Relaxed structures from a DFT study of atomic Si adsorbed on Ni/Si-terminated NiSi(111) precovered with 13.0 O per nm²

They can include metastable forms and reference structures, such as a clean host or a free molecule. Learned potentials proposed many of the starting structures, and made any amorphous part.

A slab (Ni42O15Si49), relaxed in rev-vdW-DF2 with the first 51 atoms held:
106
Lattice="12.2077 0 0 -3.6401 9.4845 0 0 0 22.5" pbc="T T F"
Si 10.925 0.632 6
Si 5.643 3.794 6
Si 0.36 6.955 6
Ni 10.224 2.833 6.214
Ni 4.942 5.995 6.214
Ni -0.341 9.156 6.214
Si 5.426 0.475 6.349
Si 0.144 3.637 6.349
Si 7.069 6.798 6.349
Si 1.746 1.488 6.425
Si 8.671 4.65 6.425
Si 3.389 7.811 6.425
Ni 3.874 2.291 6.56
Ni -1.409 5.453 6.56
Ni 5.516 8.614 6.56
Si 8.455 1.331 6.774
Si 3.172 4.492 6.774
Si -2.11 7.654 6.774
Ni 6.365 2.25 7.511
Ni 1.083 5.412 7.511
Ni 8.008 8.573 7.511
Ni -0.119 1.743 7.78
Ni 6.806 4.905 7.78
Ni 1.523 8.066 7.78
Si 9.998 2.662 8.517
Si 4.716 5.824 8.517
Si -0.567 8.985 8.517
Ni 2.372 1.702 8.731
Ni 9.297 4.863 8.731
Ni 4.015 8.025 8.731
Si 6.102 0.357 8.942
Si 4.499 2.505 8.866
Si 0.82 3.518 8.942
Si -0.783 5.667 8.866
Si 7.745 6.68 8.942
Si 6.142 8.828 8.866
Ni 8.229 1.16 9.077
Ni 2.947 4.321 9.077
Ni -2.336 7.483 9.077
Si 0.603 0.2 9.291
Si 7.528 3.361 9.291
Si 2.246 6.522 9.291
Ni 10.721 1.119 10.028
Ni 5.438 4.28 10.028
Ni 0.156 7.441 10.028
Ni 4.236 0.612 10.297
Ni -1.046 3.773 10.297
Ni 5.879 6.934 10.297
Si 2.147 1.531 11.033
Si 9.072 4.692 11.033
Si 3.789 7.854 11.033
Ni 1.406 3.749 11.225
Ni 8.356 6.862 11.19
Ni 6.646 0.571 11.333
Si 3.557 4.536 11.287
Si 8.807 1.324 11.443
Si -0.124 5.511 11.383
Si 5.15 2.403 11.467
Ni 7.314 3.127 11.481
Si -1.758 7.651 11.469
Si 6.912 8.608 11.502
Ni 0.433 0.015 11.573
Ni 2.046 6.282 11.816
Si -0.276 2.312 11.911
Si 6.746 5.371 11.875
Si 1.262 8.613 11.896
Ni 4.593 6.171 12.27
Ni 2.835 0.01 12.501
Ni 9.697 3.105 12.484
Ni 3.201 2.819 12.718
Ni 4.929 8.848 12.659
Ni -2.132 5.701 12.805
Ni 10.526 0.823 12.956
Ni -0.092 7.082 12.995
Ni 5.498 4.006 13.138
Ni 4.787 1.217 13.449
Si 1.982 4.439 13.54
O 1.245 0.122 13.622
Si 6.86 0.482 13.656
Si 3.116 7.018 13.862
Si 8.177 5.363 14.015
Ni -0.745 2.795 14.055
O 4.81 7.402 14.13
Ni 1.535 8.44 14.247
Si -0.716 5.289 14.43
O 0.612 4.216 14.514
Si 8.869 2.604 14.567
O 7.564 1.562 14.688
O 2.973 5.488 14.72
O 7.44 6.641 14.796
Si 3.391 2.3 14.9
O 8.244 4.071 15.075
Si 4.573 4.723 15.065
Si 1.296 0.292 15.224
Si 10.534 0.461 15.216
Si 5.982 7.145 15.323
Si -0.291 7.648 15.265
O 2.125 1.635 15.701
O 9.87 1.928 15.747
Si 5.07 0.458 15.799
O 12.03 0.388 15.893
O 4.011 3.452 15.946
O -0.562 6.111 15.872
O -1.525 8.512 15.89
O 6.126 8.631 15.957
O 5.252 5.876 16.073

A slab (Ni42O15Si49), relaxed in rev-vdW-DF2 with the first 51 atoms held:
106
Lattice="12.2077 0 0 -3.6401 9.4845 0 0 0 22.5" pbc="T T F"
Si 10.925 0.632 6
Si 5.643 3.794 6
Si 0.36 6.955 6
Ni 10.224 2.833 6.214
Ni 4.942 5.995 6.214
Ni -0.341 9.156 6.214
Si 5.426 0.475 6.349
Si 0.144 3.637 6.349
Si 7.069 6.798 6.349
Si 1.746 1.488 6.425
Si 8.671 4.65 6.425
Si 3.389 7.811 6.425
Ni 3.874 2.291 6.56
Ni -1.409 5.453 6.56
Ni 5.516 8.614 6.56
Si 8.455 1.331 6.774
Si 3.172 4.492 6.774
Si -2.11 7.654 6.774
Ni 6.365 2.25 7.511
Ni 1.083 5.412 7.511
Ni 8.008 8.573 7.511
Ni -0.119 1.743 7.78
Ni 6.806 4.905 7.78
Ni 1.523 8.066 7.78
Si 9.998 2.662 8.517
Si 4.716 5.824 8.517
Si -0.567 8.985 8.517
Ni 2.372 1.702 8.731
Ni 9.297 4.863 8.731
Ni 4.015 8.025 8.731
Si 6.102 0.357 8.942
Si 4.499 2.505 8.866
Si 0.82 3.518 8.942
Si -0.783 5.667 8.866
Si 7.745 6.68 8.942
Si 6.142 8.828 8.866
Ni 8.229 1.16 9.077
Ni 2.947 4.321 9.077
Ni -2.336 7.483 9.077
Si 0.603 0.2 9.291
Si 7.528 3.361 9.291
Si 2.246 6.522 9.291
Ni 10.721 1.119 10.028
Ni 5.438 4.28 10.028
Ni 0.156 7.441 10.028
Ni 4.236 0.612 10.297
Ni -1.046 3.773 10.297
Ni 5.879 6.934 10.297
Si 2.147 1.531 11.033
Si 9.072 4.692 11.033
Si 3.789 7.854 11.033
Ni 1.392 3.743 11.234
Ni 8.352 6.86 11.176
Ni 6.658 0.556 11.329
Si 3.542 4.517 11.328
Si 8.824 1.309 11.441
Si 5.133 2.384 11.376
Si -0.07 5.523 11.406
Ni 7.335 3.084 11.495
Si -1.745 7.616 11.501
Si 6.907 8.6 11.525
Ni -3.203 9.476 11.572
Si 6.76 5.349 11.827
Si 1.269 8.572 11.799
Si -0.282 2.261 11.857
Ni 2.071 6.265 11.908
Ni 4.633 6.165 12.241
Ni 2.871 0.02 12.491
Ni 9.747 3.128 12.534
Ni 3.112 2.772 12.745
Ni -1.979 5.634 12.719
Ni 4.943 8.814 12.692
Ni 10.504 0.825 12.997
Ni 5.399 3.958 12.964
Ni -0.075 7.122 13.065
Ni 4.907 1.255 13.326
O 1.27 0.092 13.593
Si 1.918 4.409 13.647
Si 7.05 0.759 13.736
Si 3.323 6.904 13.934
Ni -0.584 2.702 13.982
Ni 1.834 8.431 13.963
O 5.022 7.251 14.155
Si 8.812 2.181 14.473
Si 8.901 5.052 14.52
O 0.495 4.277 14.594
O 7.728 6.246 14.724
O 3.076 5.406 14.795
Si -0.629 5.578 14.796
Si 3.516 2.168 14.887
O 8.174 3.629 14.997
Si 4.674 4.565 15.006
Si 10.588 0.234 15.211
Si 1.366 0.282 15.195
Si 6.287 6.823 15.235
Si 0.102 7.993 15.319
Si 5.415 0.458 15.644
O 10.184 5.165 15.599
O 2.182 1.63 15.664
O 9.558 1.425 15.776
O -1.369 8.54 15.817
O -0.113 0.438 15.854
O 4.157 3.31 15.92
O 6.504 8.269 15.919
O 5.494 5.613 16.003
O 0.201 6.474 15.951

A slab (Ni42O15Si48), relaxed in rev-vdW-DF2 with the first 51 atoms held:
105
Lattice="12.2077 0 0 -3.6401 9.4845 0 0 0 22.5" pbc="T T F"
Si 10.925 0.632 6
Si 5.643 3.794 6
Si 0.36 6.955 6
Ni 10.224 2.833 6.214
Ni 4.942 5.995 6.214
Ni -0.341 9.156 6.214
Si 5.426 0.475 6.349
Si 0.144 3.637 6.349
Si 7.069 6.798 6.349
Si 1.746 1.488 6.425
Si 8.671 4.65 6.425
Si 3.389 7.811 6.425
Ni 3.874 2.291 6.56
Ni -1.409 5.453 6.56
Ni 5.516 8.614 6.56
Si 8.455 1.331 6.774
Si 3.172 4.492 6.774
Si -2.11 7.654 6.774
Ni 6.365 2.25 7.511
Ni 1.083 5.412 7.511
Ni 8.008 8.573 7.511
Ni -0.119 1.743 7.78
Ni 6.806 4.905 7.78
Ni 1.523 8.066 7.78
Si 9.998 2.662 8.517
Si 4.716 5.824 8.517
Si -0.567 8.985 8.517
Ni 2.372 1.702 8.731
Ni 9.297 4.863 8.731
Ni 4.015 8.025 8.731
Si 6.102 0.357 8.942
Si 4.499 2.505 8.866
Si 0.82 3.518 8.942
Si -0.783 5.667 8.866
Si 7.745 6.68 8.942
Si 6.142 8.828 8.866
Ni 8.229 1.16 9.077
Ni 2.947 4.321 9.077
Ni -2.336 7.483 9.077
Si 0.603 0.2 9.291
Si 7.528 3.361 9.291
Si 2.246 6.522 9.291
Ni 10.721 1.119 10.028
Ni 5.438 4.28 10.028
Ni 0.156 7.441 10.028
Ni 4.236 0.612 10.297
Ni -1.046 3.773 10.297
Ni 5.879 6.934 10.297
Si 2.147 1.531 11.033
Si 9.072 4.692 11.033
Si 3.789 7.854 11.033
Ni 1.412 3.758 11.219
Ni 8.364 6.865 11.182
Ni 6.655 0.56 11.332
Si 3.568 4.593 11.299
Si 5.18 2.419 11.362
Si -0.104 5.522 11.393
Si 8.799 1.306 11.458
Ni 7.337 3.129 11.479
Si -1.742 7.62 11.478
Si 6.906 8.596 11.516
Ni -3.199 9.48 11.567
Si -0.266 2.299 11.895
Si 6.743 5.397 11.861
Ni 2.047 6.298 11.861
Si 1.268 8.587 11.914
Ni 4.586 6.221 12.332
Ni 9.705 3.087 12.486
Ni -0.823 9.458 12.492
Ni 3.207 2.821 12.667
Ni 4.91 8.858 12.682
Ni -2.114 5.662 12.793
Ni 10.535 0.81 12.954
Ni 5.469 4.011 13.027
Ni -0.098 7.046 13.051
Ni 4.836 1.163 13.168
Si 2.002 4.422 13.545
O 1.254 0.042 13.629
Si 6.796 0.441 13.783
Ni -0.719 2.757 14.045
Si 8.212 5.325 13.997
Si 3.04 7.035 13.993
O 4.782 7.399 14.154
Ni 1.452 8.474 14.264
Si -0.704 5.233 14.429
O 0.634 4.165 14.514
Si 8.87 2.564 14.573
O 7.564 1.547 14.717
O 7.457 6.613 14.735
Si 3.563 2.126 14.771
O 2.995 5.416 14.761
Si 4.613 4.657 14.998
O 8.263 4.046 15.066
Si 1.364 0.222 15.23
Si 10.591 0.445 15.214
Si 6.007 7.109 15.292
Si -0.282 7.569 15.375
O 2.343 1.483 15.647
O 9.892 1.898 15.739
O 4.219 3.274 15.806
O -0.109 0.459 15.88
O -0.605 6.004 15.896
O -1.582 8.39 15.93
O 6.212 8.587 15.939
O 5.308 5.798 16.012
